Q: What does PBEsol give for Sr₃CaSe₈ (strontium calcium selenide) (P2, monoclinic) (+2.4% uniaxial strain along [001])?
A: The lowest zone-center optical phonon frequency (negative if imaginary) is 50.55 cm^-1.

Task: estimate the LDA result for Sc2SeS (R-3m).
Answer: lowest zone-center optical phonon frequency (negative if imaginary) 181.5 cm^-1